First-principles data

PBEsol ΔSCF on r2SCAN+rVV10 geometries predicts that a Cl atom (bonded to Al) of intact adsorbed AlCl3 on pristine p(2×2)-reconstructed Si(100) with buckled dimers (θ = 0.85 nm⁻²) (remark: not checked against measurements) has a core-level Cl 2p3/2 binding-energy shift (relative to Cl bonded to Al in gaseous AlCl3) of -1.98 eV.
rev-vdW-DF2 gives Hdmpd adsorbed on Ru(10-15) (Hdmpd: 2,4-dimethyl-1,3-pentadiene) a shortest bond from adsorbate C to surface Ru of 2.14 Å and a longest C-C bond length within the adsorbate of 1.52 Å.
PBEsol on r2SCAN+rVV10 geometries predicts that a slab model of the orthorhombic Pca21 Hf0.5Zr0.5O2 (001) surface (free-standing, 6 cation layers) (polar c axis, alternating Hf and Zr planes, 2 NH3 adsorbed on each surface per 26 Å² cell, surfaces labeled by the as-cut polarization) (remark: not checked against measurements; the film left that phase as it relaxed, and what it became depends on the search; sensitive to the arrangement of H) has a vacuum level at the polarization's positive face minus that at its negative face of -1.09 eV.
TASK on r2SCAN geometries gives Ta-doped β-Ga2O3 (C2/m, 2.5% of Ga sites substituted, 9.5×10²⁰ cm⁻³) (dopants: neutral and periodic, site neighbors: 6 O, lattice: undoped r2SCAN, SOC: off) (remark: not checked against measurements) a Fermi level above the conduction band edge of 0.945 eV.
HISS gives F on O's site in amorphous In-Ga-Zn oxide (In:Ga:Zn = 5:1:3) (at an O site originally bonded to Zn at 1.90 Å, Zn at 2.10 Å, In at 2.11 Å, In at 2.15 Å) (remark: a learned potential made the glass; not checked against measurements; one site in one model) a transition level below conduction band (+1/-1) of -1.14 eV.
r²SCAN gives a missing Al atom in theta-Al2O3 (lowest-energy structure taken separately for each charge) (remark: the supercell may bias an open shell's anisotropy; not checked against measurements) a slope of the formation energy with tensile biaxial strain in the (001) plane (charge -1, Fermi level at the valence band top) of 172 meV/% and a slope of the formation energy with tensile strain under uniaxial stress along [100] (charge -1, Fermi level at the valence band top) of 9 meV/%.
HSE06 predicts that a C3≡Si• dangling bond near the SiO2/4H-SiC polar-face interfaces, model 3 (distance from interface 1 0.7 Å, within 4H-SiC, (0001) Si-face in contact with SiO2) (remark: one site in one model) has a net spin moment (charge state -1) of 0.00 μB, a length of the Si atom's shortest bond, to C (charge state -1) of 1.998 Å and an intrinsic atomic orbital (IAO) charge of the Si atom (charge state -1) of 0.25 e.
r²SCAN gives ZnZr2 in I4/mmm (r2SCAN-optimized geometry) (remark: the lattice has imaginary phonons at 295 K in one or more functionals) a mean Fermi velocity of 4.03 ×10⁵ m/s.